copper gallium oxide (CuGaO₂) (space group R3m), under an applied pressure of 6 GPa by GGA-PBE => volume change -5.307 %
potassium titanium tantalum oxide (KTi₂TaO₆) (space group P4mm), under an applied pressure of 5 GPa by GGA-PBE (remark: not the ground state) => volume change -13.81 %
palladium nickel silicide (PdNi₃Si₂) (space group P3̄m1), under an applied pressure of 3 GPa by GGA-PBE => volume change -1.573 %
wurtzite AlN (space group P63mc), at 5 GPa by GGA-PBEsol => volume change -2.343 %
GaBP₂ (space group P4̄m2), under an applied pressure of 20 GPa by GGA-PBEsol => volume change -12.26 %
hafnium titanium nickel silicide (HfTi₂NiSi₄) (space group Pm), under an applied pressure of 20 GPa by GGA-PBEsol => volume change -12.18 %
Sn₂SSe₃ (space group P3m1), under an applied pressure of 1.5 GPa by PBE+D3(BJ) => volume change -4.175 %
CsPbI₂Br (space group P4/mmm), under an applied pressure of 2 GPa by GGA-PBEsol => volume change -8.296 %
hafnium tin selenide (HfSnSe₄) (space group P4/mmm), under an applied pressure of 1 GPa by r²SCAN => volume change -1.445 %
lithium indium oxide (LiInO₂) (space group P4/mmm), under an applied pressure of 10 GPa by rev-vdW-DF2 => volume change -6.194 %
vanadium molybdenum cobalt silicide (VMoCo₂Si₂) (space group P4̄m2), under an applied pressure of 1.5 GPa by GGA-PBE => volume change -0.728 %
titanium molybdenum nitride (Ti₂MoN₃) (space group I4/mmm), under an applied pressure of 12 GPa by GGA-PBEsol => volume change -3.420 %